At the r²SCAN+SOC level, the (110) surface of TiMoC (space group I41md) (6.0 Å film) shows a surface energy γ of 2.91 J/m2.